Simulation summary

compound & space group & case & method & remark & result \\
\hline
gallium monophosphide (GaP) & F-43m & Si_P at the Ga core of the 30° Shockley partial dislocation, Burgers vector 1/6⟨112⟩, line along ⟨110⟩, glide plane (111), core structure: glide set, with its core atoms paired along the line, one defect per 15.4 Å of line & HSE06 on r2SCAN geometries & not checked against measurements & ground-state charge of the core-segregated defect with E$_{F}$ at the middle of the band gap -1 e; ground-state charge of the defect in bulk material away from the dislocation, E$_{F}$ at the middle of the band gap -1 e; charge transition level ε(0/-1) in the bulk, relative to the VBM 0.14 eV \\
indium monophosphide (InP) & F-43m & In-site Sn in the core of the 90° In-core Shockley partial, Burgers vector 1/6⟨112⟩, line along ⟨110⟩, glide plane (111), core structure: glide set, with the double-period reconstruction, one defect per 16.7 Å of line & HSE06 on r2SCAN geometries & not checked against measurements & thermodynamically stable defect charge state at the core, E$_{F}$ at 64% of the band gap above the VBM 1 e; thermodynamically stable defect charge state in bulk, E$_{F}$ at 64% of the band gap above the VBM 1 e \\
one Bi interstitial in porous carbon-doped oxide (SiCOH) with a methyl-to-Si ratio of 2/3 & - & E$_{F}$ = (E$_{VBM}$ + E$_{CBM}$)/2 & DD-PBE0 on r2SCAN geometries & not checked against measurements; the glass is a bond-switching model & thermodynamically stable charge state 0.00 e \\
interstitial Rh atom in organosilicate glass (SiCOH) with one methyl per three Si atoms & - & E$_{F}$ = (E$_{VBM}$ + E$_{CBM}$)/2 & DFT (r2SCAN) & not checked against measurements; the glass is a bond-switching model & thermodynamically stable charge state 0.00 e \\
Si & Fd-3m & interstitial F at the Frank partial of vacancy type, Burgers vector 1/3⟨111⟩, line along ⟨110⟩, fault plane (111), core structure: 5/7 ring, with every atom fourfold, one defect per 15.4 Å of line & HSE06 on r2SCAN geometries & not checked against measurements & ground-state charge of the core-segregated defect with E$_{F}$ at the middle of the band gap 1 e; ground-state charge of the defect in bulk material away from the dislocation, E$_{F}$ at the middle of the band gap 1 e; (+1/-1) transition level above the bulk valence band maximum for the defect at the dislocation core 0.81 eV; charge transition level ε(+1/-1) in the bulk, relative to the VBM 0.83 eV \\
cadmium(II) telluride (CdTe) & F-43m & Na_i at the 30° Cd-core Shockley partial, Burgers vector 1/6⟨112⟩, line along ⟨110⟩, glide plane (111), core structure: glide set, unreconstructed, one defect per 18.5 Å of line & HSE06 on r2SCAN geometries & not checked against measurements & ground-state charge of the core-segregated defect with E$_{F}$ at the middle of the band gap 1 e; ground-state charge of the defect in bulk material away from the dislocation, E$_{F}$ at the middle of the band gap 1 e \\
Rh_i in amorphous Si$_{4}$O$_{5}$N$_{2}$ & - & E$_{F}$ = (E$_{VBM}$ + E$_{CBM}$)/2 & DFT (r2SCAN) & not checked against measurements; a learned potential made the glass; no lower charge was tried & thermodynamically stable charge state 0.00 e \\
Co_i in amorphous MgSiO$_{3}$ & - & E$_{F}$ = (E$_{VBM}$ + E$_{CBM}$)/2 & r2SCAN+rVV10 on r2SCAN geometries & not checked against measurements; a learned potential made the glass & thermodynamically stable charge state 1 e \\
Ir_i in amorphous SnO$_{2}$ & - & E$_{F}$ = (E$_{VBM}$ + E$_{CBM}$)/2 & HSE06 on r2SCAN geometries & not checked against measurements; a learned potential made the glass; no lower charge was tried; the cell was lower at charge 0, +1, +2 and +3, which isn't counted; charge or spin leaves the guest in some cells; an electronic state is unsure & thermodynamically stable charge state -1 e \\
carborundum (SiC) & F-43m & Sn substituting for Si at the C core of the Lomer edge dislocation, Burgers vector 1/2⟨110⟩, line along ⟨110⟩, glide plane (001), core structure: 5/7 ring, one defect per 12.3 Å of line & HSE06 on r2SCAN geometries & not checked against measurements; the crystal between the cell's cores is strongly sheared & ground-state charge of the core-segregated defect with E$_{F}$ at the middle of the band gap 0.00 e; ground-state charge of the defect in bulk material away from the dislocation, E$_{F}$ at the middle of the band gap 0.00 e \\
Mg_i in amorphous Ta$_{3}$N$_{5}$ & - & E$_{F}$ = (E$_{VBM}$ + E$_{CBM}$)/2 & r2SCAN+rVV10 on r2SCAN geometries & not checked against measurements; a learned potential made the glass & thermodynamically stable charge state 2 e \\
gallium mononitride (GaN) & P6$_{3}$mc & Ga-site Li at a c-type TSD, [0001] Burgers vector, [0001] line, energetically preferred core among those found, defect–defect distance along the line 10.4 Å & HSE06 on r2SCAN geometries & not checked against measurements & ground-state charge of the core-segregated defect with E$_{F}$ at the middle of the band gap 1 e; ground-state charge of the defect in bulk material away from the dislocation, E$_{F}$ at the middle of the band gap -2 e; (+1/0) transition level above the bulk valence band maximum for the defect at the dislocation core 2.15 eV; (0/-2) transition level above the bulk valence band maximum for the defect at the dislocation core 2.44 eV; charge transition level ε(+1/0) in the bulk, relative to the VBM 0.03 eV; charge transition level ε(0/-1) in the bulk, relative to the VBM 0.41 eV \\
interstitial In in a-SiOₓ with stoichiometry parameter x = 1.75 & - & E$_{F}$ = (E$_{VBM}$ + E$_{CBM}$)/2 & PBEsol on r2SCAN geometries & not checked against measurements; the glass is a bond-switching model & thermodynamically stable charge state 1 e \\
Al_i in amorphous GeSe & - & E$_{F}$ = (E$_{VBM}$ + E$_{CBM}$)/2 & DFT (r2SCAN) & not checked against measurements; a learned potential made the glass & thermodynamically stable charge state 1 e \\
interstitial W atom in hydrogenated amorphous silicon containing 10 at.% hydrogen & - & E$_{F}$ = (E$_{VBM}$ + E$_{CBM}$)/2 & PBEsol on r2SCAN geometries & not checked against measurements; a learned potential made the glass; no lower charge was tried; this method may prefer other sites & thermodynamically stable charge state 0.00 e \\
Ge & Fd-3m & Cr on Ge's site at the 30° Shockley partial, Burgers vector 1/6⟨112⟩, line along ⟨110⟩, glide plane (111), core structure: glide set, with its core atoms paired along the line, one defect per 16.1 Å of line & HSE06 on r2SCAN geometries & not checked against measurements; an electronic state is unsure & ground-state charge of the core-segregated defect with E$_{F}$ at the middle of the band gap -1 e; ground-state charge of the defect in bulk material away from the dislocation, E$_{F}$ at the middle of the band gap -1 e; (-1/-2) transition level above the bulk valence band maximum for the defect at the dislocation core 0.47 eV; charge transition level ε(0/-1) in the bulk, relative to the VBM 0.36 eV; charge transition level ε(-1/-2) in the bulk, relative to the VBM 0.74 eV \\